Calculated properties

According to r2SCAN on r2SCAN+rVV10 geometries, an Al atom (in C2H6Al; bonded to 2 C, and to 3 Cu of the surface) of the adsorbed product of the step AlMe3 → AlMe2* + Me* on clean (111) surface of copper (adsorbed at a surface density of 1.14 × 10¹⁴ per cm²) (remark: the product may have lower forms) has a Bader charge of Al (ground state) of 2.03 e, a Bader charge of Al (with the core hole, counting its charge) of 1.29 e and an adsorbate's gain of Bader electrons with the core hole (which overstates the charge transfer) of 1.45.
According to r2SCAN on r2SCAN+rVV10 geometries, a surface Al atom (bonded to 6 Al, and to F of the adsorbate; 0.4 Å above the adsorbate-free surface's top heavy atom) beside reacted hexafluorobutadiene (split into 2 × F (on Al) and C4F4 (on Al)) on clean (111) surface of aluminum (adsorbed at a surface density of 0.91 × 10¹⁴ per cm²) (remark: other products may be lower) has a Bader charge of Al (ground state) of 1.07 e and a Bader charge of Al (with the core hole, counting its charge) of -0.25 e.
At the r2SCAN level, Cl on O's site next to F on O's site in alpha-Al2O3 [R-3c] (charge -2) (remark: leaves out electrons in basins with no nucleus) shows a Bader charge of Al (one atom 2.9 Å from the defect's centre) of 2.49 e, a Bader charge of Al (one atom 3.0 Å from the defect's centre) of 2.53 e, a Bader charge of Al (one atom 3.1 Å from the defect's centre) of 2.09 e, a Bader charge of Al (mean over 2 atoms 3.2 Å from the defect's centre) of 2.50 e, a Bader charge of O (one atom 3.3 Å from the defect's centre) of -1.66 e and a Bader charge of O (one atom 3.6 Å from the defect's centre) of -1.71 e.
At the r2SCAN on r2SCAN+rVV10 geometries level, a surface Al atom (bonded to H and 3 N; level with the adsorbate-free surface's top heavy atom) beside intact adsorbed SiHCl3 on clean (10-10)-oriented AlN surface (adsorbed at a surface density of 1.08 × 10¹⁴ per cm²) (remark: partly dissociated, with a bond stretched by over 18%; at best metastable, as a reacted form is lower) shows a Bader charge of Al (ground state) of 2.38 e and a Bader charge of Al (with the core hole, counting its charge) of 2.57 e.